Calculated properties

| Crystal | Symmetry | Functional | Remark | me* [m_e] |
|---|---|---|---|---|
| barium carbide Ba2C3 | Pnnm, No. 58 | PBEsol | - | 0.91 |
| Al2Na2P2S | C2/m, No. 12 | r²SCAN | doubtful | 0.54 |
| KScSSe | P3m1 | WC | doubtful | 1.06 |
| ordered CuBS0.5TeSe0.5 | C2, No. 5 | r²SCAN | - | 0.35 |
| cesium sodium mercury sulfide CsNaHgS2 | I-4m2, No. 119 | TASK | - | 0.35 |
| InAlB2PAs3 | Cm, No. 8 | r²SCAN | - | 0.26 |
| BiHgOS | C2, No. 5 | PBEsol | - | 0.28 |
| Cd2Cs2SPo2 | C2/m, No. 12 | r2SCAN+SOC | - | 0.16 |
| B6NP5 | Pmm2, No. 25 | r2SCAN+D3(BJ)-ATM | - | 0.36 |
| scandium indium oxide ScInO3 | Pmn2_1, No. 31 | HSE06 | - | 0.34 |
| cesium scandium cadmium bromide CsScCdBr6 | P312, No. 149 | mBEEF | doubtful | 1.57 |
| KHSe | R3m, No. 160 | mTASK | - | 0.87 |
| yttrium scandium indium nitride YSc2In2N5 | I4/mmm, No. 139 | PBEsol | - | 0.32 |
| LiYPtPb intermetallic | F-43m, No. 216 | PBEsol | - | 0.15 |
| ordered Na0.5Li0.5CdI3 | Cm, No. 8 | r2SCAN+D3(BJ) | - | 0.33 |
| indium aluminum antimonide In5AlSb6 | R3, No. 146 | r²SCAN | - | 0.03 |
| potassium scandium telluride KScTe2 | R-3m, No. 166 | WC | - | 0.64 |
| Cs2Ca2SbBi | P4mm, No. 99 | HISS+SOC | - | 0.20 |
| scandium indium calcium selenide ScInCaSe3 | Cmcm, No. 63 | HSE06 | - | 0.58 |
| HfAu2BaSe3S | P1, No. 1 | HSE06 | - | 0.58 |
| sodium aluminum sulfide NaAlS2 | C2/c, No. 15 | v2-sregTM | - | 0.30 |
| ordered Cs0.5K0.5AuF4 | Imm2, No. 44 | r²SCAN | doubtful | 2.48 |
| ordered In0.5Al0.25Ga0.25P0.5Sb0.5 | Cm, No. 8 | r²SCAN | - | 0.07 |
| rubidium silver telluride RbAg3Te2 | P-3m1, No. 164 | r²SCAN | - | 0.61 |